Computed values

Formula, Space group, Case, Theory, Result
Y4Ge2N, "I4/mmm, tetragonal", "(001)-oriented surface, 7.5 Å film", r²SCAN, mean distance to the nearest neighbour 2.568 Å; distance between the film's outermost nuclei 4.854 Å; shortest distance between two atoms 2.287 Å
Ga2AsSb, P21, "(001) surface, 10.9 Å film", r²SCAN, mean distance to the nearest neighbour 2.609 Å; distance between the film's outermost nuclei 9.804 Å; shortest distance between two atoms 2.555 Å
Co6ScGe6, "P6/mmm, hexagonal", "(10-11)-oriented surface, 7.5 Å film", r²SCAN, mean distance to the nearest neighbour 2.386 Å; distance between the film's outermost nuclei 6.430 Å; shortest distance between two atoms 2.258 Å
ZrBrCl, "R3m, rhombohedral", "two-dimensional crystal, 1 layer", r²SCAN+D3(BJ), mean distance to the nearest neighbour 2.655 Å; height between the outermost atoms 3.542 Å; lattice constant a 3.468 Å